Calculated properties

At the DFT-PBEsol level, Ga4Se3S5 (P1) (+2.4% biaxial strain in the (001) plane) shows a volume of 22.9 Å³ per atom.
According to r2SCAN+rVV10, the lithium magnesium hafnium selenide Li₂MgHfSe₄ (P2/m, #10) has a hole mass (harmonic mean over directions) of 0.424 m_e.
At the LAK level, KHCl₂ (I4/mcm, #140) shows a mean electron effective mass of 0.43 electron masses.
According to HSE06+D3, LaBrI2 (Cmcm) (+1.5% biaxial strain in the (010) plane) has a volume of 39.0 Å³ per atom.
According to DFT-HSE06, the strontium vanadium oxide SrV₂O₆ (C2/m, #12) (6 GPa) has a calculated smallest direct gap of 4.075 eV.
At the HSEsol level, the Rh-Pt-Zn compound RhPt₃Zn₄ (P4/mmm, #123) shows a lowest optical phonon at the zone centre (negative if imaginary) of 78.45 cm⁻¹.
At the DFT-HSE06 level, A15 V₃Sn (-1.5% [110] uniaxial strain) shows a density of states within about 0.2 eV of the Fermi level of 0.812 states/eV per atom, an energy relative to the unstrained cell of 0.356 meV/atom and a uniaxial stress, positive in tension of -0.788 GPa.
At the GAM level, In₂Al₂PSb₃ (R3m, #160) shows a volume of 31.6 Å³ per atom.
According to DFT-r2SCAN, Au6As2O6SeS (R3) (on the lattice of Ag6As2O6SeS) has a mean distance to the nearest neighbour of 1.875 Å and a mean distance from the Au site to its first shell of neighbours of 2.380 Å.
According to DFT-r2SCAN, the indium gallium aluminum phosphide InGa₂Al₂P₅ (Cm, #8) has a density of 3.598 g/cm³, a mean distance to the nearest neighbour of 2.380 Å, a lattice constant a of 20.41 Å, a lattice constant b of 3.922 Å, a lattice constant c of 5.550 Å and a β of the conventional cell of 105.8 °.
According to DFT-r2SCAN, MgHg4SeTe4 (Imm2) (at 1 GPa) has a longest distance from Hg to its first shell of neighbours of 2.823 Å and a change in volume of -2.286 %.
At the MACE-MPA-0 (machine-learned potential) level, the potassium lutetium niobium oxide KLu₂NbO₆ (R3, #146) shows a shear modulus (Hill average) of 54.30 GPa, a Young's modulus (Hill average) of 141.3 GPa, an elastic constant C11 of 216.8 GPa, an elastic constant C12 of 101.9 GPa, an elastic constant C13 of 66.37 GPa and an elastic constant C33 of 176.1 GPa.